DFT results

Crystal, Space group, Method, Ni 3d orbital occupancy per atom, Occupied Ni 3d band center relative to the Fermi level [eV], Rh 4d orbital occupancy per atom, Occupied Rh 4d band center relative to the Fermi level [eV], B 2p orbital occupancy per atom, Occupied B 2p band center relative to the Fermi level [eV]
B1 Ca1 Ni1 Rh2, "P4/mmm, No. 123", DFT-r2SCAN, 8.8, -1.75, 8.5, -2.27, 2.6, -4.06